Calculated properties

With LAK, we obtain for an O vacancy in a stack of amorphous Al2O3 between TiN(001) electrodes with 5.2 more O per nm² (1.9 Å from the electrode's outer plane at interface 1, at a site bonded to 2 Al + 1 Ti, 8.6×10¹³ per cm²) (remark: one site in one model; includes a wider rearrangement of the stack; not checked against measurements) a defect formation energy at the electrode Fermi level, referenced to O2 molecules of 6.24 eV, a ΔE_scav for O from this site to an interstitial position in the bulk-like part of the electrode (< 0 favourable) of 7.94 eV, an E_scav(O), this site → pre-existing V_N in the electrode (negative = exothermic) of 1.50 eV and a ΔE for O transfer from this site to the nearest interface (negative = exothermic) of 3.63 eV. With r2SCAN+rVV10, we obtain for the reaction H2 → H* + H* on bare WC(0001), ending in W (0.88 nm² of surface per supercell) a Bader partial charge on the reacting W atom in the transition-state structure of 0.93 e. With HSE06 ΔSCF on r2SCAN+rVV10 geometries, we obtain for a C atom (in a molecule with no bond to the surface; bonded to 2 H, C and Si) of intact adsorbed Si(nPr)(OMe)3 on amorphous SiO2 bearing 4.1 OH groups per square nanometer (θ = 0.69 nm⁻²) (remark: not checked against measurements; one small patch, and a learned potential made the glass; the surface is metastable, as it has a lower form) a core-level C 1s binding-energy shift (relative to C bonded to 2 H, C and Si in gaseous Si(nPr)(OMe)3) of -0.26 eV. Calculations on the gas-phase ion-pair formation e⁻ + 1,3-C4H6 → CH2CHCHCH⁺ (rearranged) + H⁻ + e⁻ (parent molecule: 1,3-butadiene) with B2GP-PLYP-D3(BJ)//ωB97X-D3(BJ) (remark: not checked against measurements) yield a thermodynamic energy threshold E_thr at 0 K of 11.12 eV. With ωB97M-V//ωB97X-D3(BJ), we obtain for the gas-phase dissociative ionization e⁻ + Hf(iPr)Cl3 → Hf(iPr)Cl2⁺ (rearranged) + Cl + 2 e⁻ (remark: not checked against measurements) a thermodynamic energy threshold E_thr at 0 K of 12.02 eV. Calculations on the etch step CH3F(g) → CH3 (on 1 Si) + F (on 1 Si) (CH3F breaking its C-F bond) on clean p(2×2)-reconstructed Si(100) surface with buckled dimers (periodic surface cell, 1.18 nm² in area) with rev-vdW-DF2//r2SCAN+rVV10 (remark: not checked against measurements; its electronic state is in doubt) yield a reaction energy relative to the separated reactants, at the most favorable site found of -3.38 eV. With ωB97M-V//ωB97X-D3(BJ), we obtain for the gas-phase dissociative ionization e⁻ + SbHMe2 → SbHMe⁺ + CH3 + 2 e⁻ (remark: not checked against measurements) a thermodynamic energy threshold E_thr at 0 K of 10.45 eV. With RPBE//rev-vdW-DF2, we obtain for Ni(Me-amd)2 adsorbed on Al/Ni-terminated NiAl(110) precovered with 21.9 Ni per nm² (1.64 nm² cell, Me-amd: N,N'-dimethylacetamidinate) (remark: the same calculation in rev-vdW-DF2 missed its lab check on clean surfaces; the surface itself rearranges; may include the slab's own magnetism; the program warned about an electronic state) an adsorption energy (negative values indicate binding) of -1.31 eV. Calculations on a Zn atom (bonded to 4 O at 1.88 to 1.99 Å) in a-InGaZnO (In:Ga:Zn = 1:1:4) (no defects, quench #4) with LAK on r2SCAN geometries (remark: such values missed their lab check; a learned potential made the glass) yield a ⁶⁷Zn quadrupolar coupling constant C_Q of 14.4 MHz. Calculations on dissociative electron ionisation of an isolated PHBr molecule giving neutral PH, Br⁺ and 2 outgoing electrons with B2GP-PLYP-D3(BJ)//ωB97X-D3(BJ) (remark: not checked against measurements) yield a thermodynamic energy threshold E_thr at 0 K of 14.34 eV. Calculations on Si2H6* dissociation to SiH3SiH2* + H* on O/Mo(110) with 10.7 O atoms/nm² (slab area 1.12 × 10⁻¹⁴ cm² per cell) with harmonic transition-state theory on r2SCAN+rVV10//rev-vdW-DF2 (remark: the same calculation in rev-vdW-DF2 missed its lab check on clean surfaces' barriers; the layer has a lower arrangement that the search missed; the barrier may be too low, as DFT didn't follow the whole path; any barrier to entering the layer is left out) yield a log10 of the reactive sticking coefficient at 300 °C, neglecting site blocking by the layer of 0.0. With r2SCAN+rVV10 with PBEsol's Born charges and ε∞, we obtain for LaAlO3 with the perovskite structure (single-domain C2/m phase at 0 K, (111) thin film with -2% in-plane biaxial strain, axes apc ≤ bpc ≤ cpc, strain held fixed) (remark: not checked against measurements; its symmetry isn't settled) a mean static relative permittivity of 23.3, a static out-of-plane permittivity of 25.3, a static relative permittivity along the a axis of 23.3, a static permittivity in the b direction of 23.3 and a static k value in the c direction of 23.3. With HSE06 on r2SCAN geometries, we obtain for an O atom (bonded to 1 In, 1 Ga and 1 Zn; 3.10 Å from the defect) at interstitial H (charge -1; as H on metal; nearest metals In at 1.8 Å, Zn at 2.0 Å, Zn at 2.5 Å, Ga at 3.2 Å and Zn at 3.2 Å) in melt-quenched amorphous InGaZnO4 (quench rate 270 K/ps) (remark: such values missed their lab check; a learned potential made the glass; usually not the lowest form at this charge; includes a lasting rearrangement of the glass) a ¹⁷O C_Q of 5.16 MHz. With r2SCAN+rVV10, we obtain for one Ne atom in a-SiO2 with OH:Si = 1:6 (Si36O75H6 cell) (passing through a ring of 7 Si and 7 O at one periodic cell's bottleneck, centred 2.1 Å from the nearest atom of the undisturbed structure, closest contact 2.34 Å between Ne of the gas and O of the glass) (remark: not checked against measurements; the glass is a bond-switching model) an energy barrier for permeation from the gas phase to the highest saddle point on the most favourable path through the glass of 0.42 eV, a migration barrier from the lowest-energy site to the highest saddle point on the most favorable path through the glass of 0.58 eV and a ΔZPE (permeation barrier) of 0.03 eV. With DFT (r2SCAN), we obtain for Si3Ge (P-4m2) with P on 6.25% of the Ge sites (7.5×10²⁰ cm⁻³) (ordered alloy, periodic array of neutral dopants, at the undoped r2SCAN lattice, no spin-orbit coupling) (remark: the same calculation in HSE06 missed its lab check; the sampled k-points may miss some valleys) an optical effective mass of the undoped host with the same number of electrons added in a jellium background of 0.444 m₀ and an unscreened plasma energy ħω_p of the undoped host at the same electron density in jellium of 1.53 eV. Calculations on InGaZnO4 (R3m) with Hf on 11.1% of the Ga sites (1.4×10²¹ cm⁻³) (crystal with Ga and Zn in separate layers, periodic array of neutral dopants, at the undoped r2SCAN lattice, no spin-orbit coupling) with TASK on r2SCAN geometries (remark: not checked against measurements) yield an electron–dopant scattering potential (rms matrix element × cell volume) for states 0.73 Å⁻¹ apart and 1.51 eV from the band edge of 48 eV Å³. With harmonic transition-state theory on rev-vdW-DF2, we obtain for the bond scission of adsorbed SiHCH3 that gives CH3* and SiH* on Si-terminated MoSi2(112) with the tetragonal crystal structure (remark: this method missed its lab check on barriers; the surface itself rearranges) a 300 °C reverse rate constant per site at unit coverages, log10(k/s⁻¹) of 1.3. With HSE06 on r2SCAN geometries, we obtain for a Zn atom (bonded to 4 O and 1 H; to 4 O without the defect; 1.63 Å from the defect) at an O vacancy holding one H (charge +1; as H on metal; the missing O was bonded to 1 Ga and 3 Zn; nearest metals Zn at 1.7 Å, Zn at 1.8 Å, Zn at 2.6 Å, Ga at 3.2 Å and Ga at 3.2 Å) in gallium zinc oxide (amorphous, 1 Ga per 1 Zn) (remark: such values missed their lab check; a learned potential made the glass; includes a lasting rearrangement of the glass) a ⁶⁷Zn quadrupolar coupling constant C_Q of 10.5 MHz. Calculations on the C54 TiSi2(001) / 4 atomic planes of bcc W(110) / C54 TiSi2(001) junction (lowest layer first, 2D unit cells matched 4:11:4, largest strain 2.2%, 13° then 13° between close-packed rows of neighboring crystals, shortest axis a, longest axis c) with PBEsol + Landauer transport (remark: the same calculation in r2SCAN missed its lab check on sharp joins of pure metals; an idealized interface) yield a RA product of 2.86 fΩ m², a mean electron reflection probability of 60.3 % and a specific Landauer conductance (per unit area) of 0.2111 ×10¹⁵ S/m². Calculations on the gas-phase dissociation TaF5(NCMe) → TaF4(NCMe) + F (NCMe: acetonitrile) with PBE0-D3(BJ)//ωB97X-D3(BJ) (remark: not checked against measurements) yield a BDE(0 K) of 6.07 eV. Calculations on Sn5La2 [Cmmm] (relaxed using the r2SCAN functional, a the shortest axis and b the longest) with hybrid DFT (HSE06) yield a ballistic-limit conductance per cross-sectional area, current crossing the (001) plane of 0.303 ×10¹⁵ S/m², a ballistic-limit conductance per cross-sectional area, current crossing the (100) plane of 0.332 ×10¹⁵ S/m², a ballistic-limit conductance per cross-sectional area, current crossing the (010) plane of 0.196 ×10¹⁵ S/m², a ballistic-limit conductance per cross-sectional area, current crossing the (110) plane of 0.330 ×10¹⁵ S/m², a ballistic-limit conductance per cross-sectional area, current crossing the (101) plane of 0.305 ×10¹⁵ S/m² and a ballistic-limit conductance per cross-sectional area, current crossing the (011) plane of 0.302 ×10¹⁵ S/m². Calculations on Hf on Mo's site in 2H-MoSe2 [P63/mmc] (with the pure elements as reservoirs) with hybrid DFT (HSE06) (remark: a hybrid suits this metal reservoir poorly; not checked against measurements) yield a formation energy (EF = Eg/2) of -1.12 eV, a most stable charge state with the Fermi level at midgap of -1 e, an E_f(q = -1, EF = E_VBM) of -0.41 eV and an E_f(q = -2, EF = E_VBM) of 0.32 eV. Calculations on a pair of neutral Cu and Ba atoms in vacuum (lowest state identified, spin-unrestricted SCF) with scalar-relativistic MP2 (remark: unlike r2SCAN's) yield a Nα − Nβ at R = 0.45 Å of 5 and a Nα − Nβ at R = 0.7 Å of 1. With r2SCAN+rVV10, we obtain for ZrO2 (polar orthorhombic, No. 29) doped with Y and Mo on 12.5% and 6.25% of the cation sites respectively (stress-free, single Zr26Y4Mo2O64 special quasirandom structure, collective polarization reversal through the Pbcm intermediate with oxygen crossing the cation planes) a volume per cation at the transition state of 33.63 Å^3 and a calculated band gap (at the transition state) of 1.53 eV.